First-principles data

Ta3WCo6 (P1) / PET-OMat-S (machine-learned potential) / K_0 230 GPa
(110)-oriented intermetallic HfZrAg surface (P4/mmm, No. 123), 4.5 Å thick film / hybrid DFT (HSE06) (remark: doubtful: it includes the strain energy of another functional's geometry) / γ_surf 1.8 J/m^2
RbBiF6 (rubidium hexafluorobismuthate) (R-3, No. 148) / r2SCAN+SOC / calculated E_g (direct) 3.993 eV
Ti2TaNbN4 (I4/mmm), (100) surface, 10.8 Å film / hybrid DFT (HSE06) / calculated energy gap 0.0 eV
(100)-oriented MnBiS2Br surface (C2/m, No. 12), 12.5 Å thick film / hybrid DFT (HSE06) (remark: not the ground state) / ⟨d_NN⟩ 2.553 Å / slab thickness d between the centres of the outermost atoms 11.12 Å / shortest nearest-neighbor distance 2.465 Å
CsIrS2 (cesium iridium sulfide) (P6_3/mmc, No. 194), As_{S}, 1/16 substitution / DFT (r2SCAN) (remark: doubtful: the moment doesn't fit the electron count, so bands are partly filled on this k-mesh) / total spin moment per cell 0.778 μB / largest atomic spin magnetic moment 0.135 μB
Pt2Pd4In (C2/m), (110) surface, 10.7 Å film / DFT (LDA) / density of states within about 0.2 eV of the Fermi energy 1.253 states/eV per atom
Sc5CuS8 (scandium copper sulfide) (F-43m, No. 216), V_{Sc}^0 (4-fold site), 28-atom simulation cell / hybrid DFT (HSE06) / calculated largest E_g near the Fermi energy 2.149 eV / calculated energy of the lowest unoccupied state relative to the highest occupied state 0.000 eV